{"formula": "C4Hf2TiW", "sg": "C2/m", "case": "(010) facet, t_film = 4.8 Å", "xc": "MACE-MPA-0 (machine-learned potential)", "surface energy σ [J m⁻²]": 3.0}